Calculated properties

a-SiO<sub>2</sub> (4.1 Si-CH<sub>3</sub>/nm²), Xe atom (no bond to the surface) of reacted XeF2 (split into Xe (with no bond to the surface), CH3F (with CH3 from the slab, with no bond to the surface) and F (on Si)), coverage = 0.69/nm2 / r²SCAN on r²SCAN+rVV10 geometries (remark: one small patch, and a learned potential made the glass; other products may be lower) / Bader charge on Xe in the ground state: 0.02 e / Bader charge on Xe in the core-hole state, including the charge of the hole: 0.97 e / change in adsorbate Bader electron population from the ground state to the core-hole state (overestimates electron transfer): 0.06